Simulation summary

- Ti$_{5}$MnSb$_{3}$ (titanium manganese antimonide) in P6$_{3}$/mcm: r²SCAN net spin moment 0.12 μ_B/atom